| Crystal | System | Method | Remark | Result |
|---|---|---|---|---|
| a-Si3N4 with 4.3 NH2/nm² and 4.3 NH/nm² | reaction [C6H4S]H* + RuO4 → [C6H4S]ORuO2(OH)* at a full inhibitor layer of benzenethiol (bound by PhSH + NH2* → C6H5S* + NH3; 3.4 per nm²), less one molecule per cell,, in-plane cell area 1.16 nm² | r2SCAN+rVV10 | not checked against measurements; from a constrained structure, not a true saddle; its edge-sharing tetrahedra may be unusually reactive; one patch of a glass that a learned potential made; the slab has a lower form; the true top may be higher | ΔE‡ relative to the separated reactants 0.24 eV; energy barrier with respect to the adsorbed state 0.82 eV |
| H-containing amorphous SiBCN (8 at.% H, simulated as Si28B24N54C8H10) | reaction B-C + H2O → B-OH + H-C of one molecule with one B-C bond, at a representative 1.6 Å B–C bond, with the attacked B coordinated by 2 N and 1 C, and the leaving C by 4 B at 108°, 118° and 119° to that bond | rev-vdW-DF2 on r2SCAN+rVV10 geometries | barely checked against measurements; the glass is a bond-switching model; this glass's gap and easiest reactions may be those of defects; probably about 0.2 eV too low, to judge by coupled cluster on molecules | energy of the activated complex relative to the free gas and the bare glass 1.26 eV; barrier height from the molecule's lowest-energy configuration adjacent to the bond 1.73 eV |